Ti2GeO6 (C222) by PBE -> Γ-point frequency of the computational cell's topmost phonon branch 968.4 cm⁻¹